When SiGe:V (F-43m, N_V = 7.3×10²⁰ cm⁻³, 3.12% of Ge sites) (ordered-alloy model without spin-orbit coupling, periodic arrangement of neutral dopant atoms, undoped bulk r2SCAN cell dimensions) is calculated with TASK on r2SCAN geometries (remark: not checked against measurements), the mean energy of the majority-spin V d level in the conduction band relative to the VBM is 1.34 eV, the E_min(V d, majority spin, CB) − E_VBM is 1.06 eV, the maximum energy of the majority-spin V d-like conduction-band resonance above E_VBM is 1.76 eV, the occupancy of the V d level in the conduction band, majority spin is 0.0 % and the vanadium share of the majority-spin V d band in the conduction band is 52 %.